Computed values

HSE06 gives NaLiSb2Se4 (Pmm2, no. 25) (+2% [001] uniaxial strain) a calculated smallest direct gap of 0.571 eV.
HSE06@PBE gives In2GaAlN4 (Pm) (+2% uniaxial strain along [001], other dimensions held) a calculated smallest direct gap of 1.631 eV.
PBE+D3(BJ) predicts that Na2AgCuO4 (Amm2) (+1.5% biaxial strain in the (100) plane) has a calculated smallest direct gap of 0.842 eV.
PW91 gives Cd2SSe (P3m1) a calculated smallest direct gap of 0.758 eV.
PBE0@PBE gives Ga2AlInO6 (R3) (at 2 GPa) a calculated smallest direct gap of 5.199 eV.
PBE0 predicts that the barium calcium titanium oxide BaCaTi2O6 (Fm-3m, no. 225) (under biaxial strain of -1.5% in the (111) plane) has a calculated smallest direct gap of 3.985 eV.
PBE predicts that the yttrium indium aluminum oxide YInAl2O6 (R32, no. 155) has a calculated smallest direct gap of 2.174 eV.
r2SCAN+rVV10 gives CsAg3O2 (P-3m1) a calculated smallest direct gap of 1.658 eV.